Computed values

With HSE06 hybrid DFT, we obtain for the C_O-Y_Zr associate in baddeleyite (zirconium oxide) (charge +2, spin 1/2, on the O site with 3 Zr at a mean 2.09 Å, about C1 symmetry, nucleus: Zr with 7 O at 2.10 to 2.23 Å, 2.93 Å from the atom with the most spin) (remark: the isotropic part is numerically unsure by about 3 MHz; the isotropic part lacks core polarization) a smallest-magnitude principal value of the ⁹¹Zr hyperfine tensor of -8.54 MHz, a ⁹¹Zr hyperfine interaction tensor eigenvalue of second-largest magnitude of -8.72 MHz and a largest-magnitude principal value of the ⁹¹Zr hyperfine tensor of -15.2 MHz.